formula & symmetry & case & method & result \\
\hline
W3SiP2 & P-6m2 & no spin & r²SCAN & calculated density 12.15 g cm⁻³; cohesive energy 6.21 eV/atom; N(E_F) 0.442 per eV per atom \\
orthorhombic cadmium hydroxybromide & Pnma, orthorhombic & - & r²SCAN, averaged at 300 K & direction-averaged hole mass 1.15 m_e \\